First-principles data

| Compound | Space group | Case | Theory | Remark | Result |
|---|---|---|---|---|---|
| MoC | P-6m2 | La on Mo's site | r²SCAN | - | q_Bader(La) 1.23 e; magnetic moment on the La atom 0 μB; relaxation volume ΔV_rel 12.2 Å^3; minimum La-C distance 2.40 angstrom; minimum La-Mo distance 2.86 angstrom |
| ZrN | Fm-3m | La on Zr's site | r²SCAN | - | q_Bader(La) 1.44 e; magnetic moment on the La atom 0 μB; relaxation volume ΔV_rel 10.6 Å^3; minimum La-N distance 2.45 angstrom |
| MoN | Pnma | La migration by the vacancy mechanism, on Mo's site, paired with a vacancy of Mo, axes b < c < a | r²SCAN | a structure wasn't relaxed in its final electronic state | Bader charge of La in the lowest-energy configuration 1.70 e; local magnetic moment on La in the most stable configuration 0 μB; ΔV_rel (ground state) 8.3 Å^3; d_min(La-N) in the lowest-energy configuration 2.25 angstrom; d_min(La-Mo) in the lowest-energy configuration 2.79 angstrom |
| hafnium carbide | No. 225 | vacancy-mediated migration of lanthanum, on the Hf sublattice, in a pair with one Hf vacancy | r²SCAN | - | Bader atomic charge of lanthanum in the transition-state configuration 1.40 e; transition-state lanthanum magnetic moment 0 μB; relaxation volume at the saddle point 15.5 Å^3; minimum La-C distance at the transition state 2.45 angstrom; minimum La-Hf distance at the transition state 3.02 angstrom |